Simulation summary

Formula, Symmetry, Theory, Remark, Result, experiment
rhombohedral ZnSc2SiO6, #146, GGA-PBEsol, -, elastic constant C13 60.73 GPa; elastic constant C33 92.17 GPa; elastic constant C44 63.53 GPa; Poisson's ratio (Hill average) 0.251; longitudinal speed of sound in a polycrystal 6.980 km/s; transverse speed of sound in a polycrystal 4.028 km/s, -
trigonal AlHgSeI, #156, GGA-PBEsol, doubtful: it relaxed to a cell whose proportions differ from the given one's by over 8%, elastic constant C13 5.68 GPa; elastic constant C33 19.01 GPa; elastic constant C44 4.56 GPa; Poisson's ratio (Hill average) 0.263; longitudinal speed of sound in a polycrystal 2.304 km/s; transverse speed of sound in a polycrystal 1.307 km/s, -
tetragonal Li2GeN2, #139, AM05, -, elastic constant C13 32.72 GPa; elastic constant C33 130.7 GPa; elastic constant C44 1.92 GPa; Poisson's ratio (Hill average) 0.383, -
trigonal Sr2SI2, #164, optB88-vdW, -, elastic constant C13 11.27 GPa; elastic constant C33 28.97 GPa; elastic constant C44 7.10 GPa; Poisson's ratio (Hill average) 0.277, -
tetragonal Cu2BaSiS4, #121, LDA, -, elastic constant C13 58.63 GPa; elastic constant C33 73.01 GPa; elastic constant C44 15.78 GPa; Poisson's ratio (Hill average) 0.373; longitudinal speed of sound in a polycrystal 4.785 km/s; transverse speed of sound in a polycrystal 2.155 km/s, -
tetragonal cesium indium sulfide CsInS2, #140, GGA-PBEsol, -, elastic constant C13 7.60 GPa; elastic constant C33 96.93 GPa; elastic constant C44 9.95 GPa; Poisson's ratio (Hill average) 0.271; longitudinal speed of sound in a polycrystal 3.054 km/s; transverse speed of sound in a polycrystal 1.711 km/s, -
rhombohedral ordered In0.5Al0.5P0.75Sb0.25, #160, HSE, -, elastic constant C13 36.88 GPa; elastic constant C33 137.8 GPa; elastic constant C44 32.17 GPa; Poisson's ratio (Hill average) 0.272; Vickers hardness (empirical estimate) 5.612 GPa; longitudinal speed of sound in a polycrystal 5.372 km/s, -
trigonal lithium mercury bismuth fluoride LiHgBiF6, #143, r²SCAN, -, elastic constant C13 61.73 GPa; elastic constant C33 134.2 GPa; elastic constant C44 38.51 GPa; Poisson's ratio (Hill average) 0.327; longitudinal speed of sound in a polycrystal 3.758 km/s; transverse speed of sound in a polycrystal 1.905 km/s, -
CaMgSbI, R-3m, rVV10, -, elastic constant C13 13.07 GPa; elastic constant C33 33.23 GPa; elastic constant C44 10.61 GPa; Poisson's ratio (Hill average) 0.269, -
rhombohedral SrMgGa2 intermetallic, #160, GGA-PBEsol, -, "elastic constant C13 25.79 GPa; elastic constant C33 39.21 GPa; elastic constant C44 26.58 GPa; Drude plasma energy (mean over directions) 3.636 eV; Drude plasma energy (in the basal plane) 3.275 eV; resistivity times mean free path, ρλ (mean over directions) 19.93 10⁻¹⁶ Ω m²", -
tetragonal dicesium zinc tetrachloride, #139, PBEsol+D3(BJ), -, elastic constant C13 16.92 GPa; elastic constant C33 51.25 GPa; elastic constant C44 1.47 GPa; Poisson's ratio (Hill average) 0.380; longitudinal speed of sound in a polycrystal 2.973 km/s; transverse speed of sound in a polycrystal 1.307 km/s, -
rhombohedral SrAu2Zn intermetallic, #166, optPBE-vdW, -, elastic constant C13 37.10 GPa; elastic constant C33 62.17 GPa; elastic constant C44 22.31 GPa; Drude plasma energy (mean over directions) 5.747 eV; Drude plasma energy (in the basal plane) 6.607 eV; Drude plasma energy (along c) 3.433 eV, -
tetragonal ordered Cs0.5Rb0.5NaS, #99, GGA-PBEsol, -, elastic constant C13 18.37 GPa; elastic constant C33 34.67 GPa; elastic constant C44 9.90 GPa; Poisson's ratio (Hill average) 0.287; longitudinal speed of sound in a polycrystal 3.498 km/s; transverse speed of sound in a polycrystal 1.912 km/s, -
tetragonal AlLa2Y intermetallic, #99, GGA-PBEsol, -, elastic constant C13 32.04 GPa; elastic constant C33 39.51 GPa; elastic constant C44 36.52 GPa; Drude plasma energy (mean over directions) 3.483 eV; Drude plasma energy (in the basal plane) 3.833 eV; Drude plasma energy (along c) 2.647 eV, -
tetragonal Pt3Ni2Au intermetallic, #123, GGA-PBEsol, -, elastic constant C13 201.8 GPa; elastic constant C33 284.9 GPa; elastic constant C44 84.89 GPa; largest spin moment on one atom 0.712 μB; Poisson's ratio (Hill average) 0.358; longitudinal speed of sound in a polycrystal 4.361 km/s, -
rhombohedral magnesium beryllium zinc selenide MgBe2Zn2Se5, #160, GGA-PBEsol, -, elastic constant C13 38.37 GPa; elastic constant C33 134.5 GPa; elastic constant C44 20.36 GPa; Poisson's ratio (Hill average) 0.313; longitudinal speed of sound in a polycrystal 4.732 km/s; transverse speed of sound in a polycrystal 2.469 km/s, -
rhombohedral cadmium zinc telluride Cd2Zn5Te7, #160, GGA-PBEsol, -, elastic constant C13 28.38 GPa; elastic constant C33 90.31 GPa; elastic constant C44 16.79 GPa; Poisson's ratio (Hill average) 0.313; longitudinal speed of sound in a polycrystal 3.561 km/s; transverse speed of sound in a polycrystal 1.859 km/s, -
tetragonal cadmium indium aluminum telluride CdInAlTe4, #82, GGA-PBEsol, -, elastic constant C13 23.46 GPa; elastic constant C33 39.46 GPa; elastic constant C44 22.36 GPa; Poisson's ratio (Hill average) 0.273; longitudinal speed of sound in a polycrystal 2.931 km/s; transverse speed of sound in a polycrystal 1.638 km/s, -
Cs2ZnSiTe4, I-42m, GGA-PBEsol, -, elastic constant C13 7.14 GPa; elastic constant C33 60.13 GPa; elastic constant C44 7.88 GPa; Poisson's ratio (Hill average) 0.288; longitudinal speed of sound in a polycrystal 2.461 km/s; transverse speed of sound in a polycrystal 1.342 km/s, -
tetragonal ordered BaZn0.5Cd0.5, #123, GGA-PBEsol, -, elastic constant C13 15.81 GPa; elastic constant C33 42.05 GPa; elastic constant C44 19.83 GPa; Drude plasma energy (mean over directions) 4.737 eV; Drude plasma energy (in the basal plane) 4.708 eV; Drude plasma energy (along c) 4.793 eV, -
trigonal Zr2HfS2Se4, #156, rVV10, -, elastic constant C13 11.60 GPa; elastic constant C33 43.38 GPa; elastic constant C44 10.58 GPa; Poisson's ratio (Hill average) 0.240, -
tetragonal CdNa2SiSe4, #82, GGA-PBEsol, -, elastic constant C13 26.31 GPa; elastic constant C33 22.68 GPa; elastic constant C44 13.60 GPa; Poisson's ratio (Hill average) 0.388; longitudinal speed of sound in a polycrystal 3.003 km/s; transverse speed of sound in a polycrystal 1.286 km/s, -
hexagonal close-packed elemental silver, -, GGA-PBEsol, -, elastic constant C13 80.92 GPa; elastic constant C33 196.1 GPa; elastic constant C44 31.31 GPa; Poisson's ratio (Hill average) 0.362; longitudinal speed of sound in a polycrystal 3.915 km/s; transverse speed of sound in a polycrystal 1.820 km/s, "Ag (Fm-3m): longitudinal speed of sound = 3600 m/s (typical value), transverse speed of sound = 1.61 km/s (isotropic); Ag (fcc, Fm-3m): Poisson's ratio = 0.37 (298 K)"
hexagonal Mn3Pb intermetallic, #194, GGA-PBEsol, -, elastic constant C13 96.58 GPa; elastic constant C33 271.6 GPa; elastic constant C44 61.07 GPa; largest spin moment on one atom 1.608 μB; Poisson's ratio (Hill average) 0.307; longitudinal speed of sound in a polycrystal 4.390 km/s, -